DFT results

Calculations on a polar o-phase (Pca21) ZrO2 (011) film with 8 layers of metal ions and vacuum on both sides (polar axis [001], coverage of 2 H2O per 38 Å² on each face, with 1 H⁺ per 38 Å² shifted from the positive face to the negative face) with one-shot HSE06 on r²SCAN+rVV10 orbitals and geometries (remark: this method missed its lab check; sensitive to the arrangement of H; the k-mesh can miss a band edge) yield a bulk-based ionization potential (IP) of the positive polar face of 8.05 eV and an ionization energy (IE) from the bulk VBM at the face with negative polarization charge of 6.92 eV. With r²SCAN+rVV10, we obtain for a polar o-phase (Pca21) Hf0.5Zr0.5O2 (111) film with 5 layers of metal ions and vacuum on both sides (polar axis c, Hf and Zr in alternate planes, with 1 × (O replaced by N on the positive face and H⁺ added on the negative face) per 45 Å² cell) (remark: not checked against measurements; sensitive to the arrangement of H; the k-mesh can miss a band edge) an ionization energy I at the face with positive polarization charge of 6.63 eV, an IP on the negative side of the polarization of 5.92 eV, a χ (P⁺ surface) of 2.60 eV, an electron affinity (negative polarization face) of 1.89 eV and a calculated bandgap (counting any surface states) of 4.03 eV. Calculations on a vacuum-separated HfO2 (001) slab containing 4 cation layers and constructed from the monoclinic structure (space group P21/c) (no adsorbates) with r²SCAN+rVV10 (remark: not checked against measurements; the k-mesh can miss a band edge) yield an ionisation potential averaged over the two faces of 7.41 eV, an EA (average of both surfaces) of 3.21 eV and a calculated bandgap (counting any surface states) of 4.19 eV. Calculations on an isolated slab of 8 cation layers cleaved from bulk α-Al2O3 (corundum, R-3c) along the (0001) plane (reference cell for hkl: 4.8 × 4.8 × 13.0 Å, adsorbate loading per face: 1 H2O per 20 Å²) with r²SCAN+rVV10 (remark: not checked against measurements; sensitive to the arrangement of H; the k-mesh can miss a band edge) yield an ionisation potential averaged over the two faces of 7.54 eV, an EA (average of both surfaces) of 1.69 eV and a calculated bandgap (counting any surface states) of 5.85 eV. Calculations on a β-Ga2O3(001) slab in vacuum (8 cation layers, bulk space group C2/m) (Miller indices referred to a 12.2 × 3.0 × 5.8 Å cell, clean surface) with one-shot HSE06 on r²SCAN+rVV10 orbitals and geometries (remark: not checked against measurements; the k-mesh can miss a band edge) yield an ionisation potential averaged over the two faces of 9.26 eV, an EA (average of both surfaces) of 6.27 eV and a calculated bandgap (counting any surface states) of 2.99 eV. With HSE06 on r²SCAN+rVV10 geometries, we obtain for an unsupported ultrathin film of rutile-phase TiO2 (P42/mnm) consisting of 5 cation planes parallel to (101) (no adsorbates) (remark: not checked against measurements; the k-mesh can miss a band edge) an ionisation potential averaged over the two faces of 7.62 eV, an EA (average of both surfaces) of 4.07 eV and a calculated bandgap (counting any surface states) of 3.55 eV.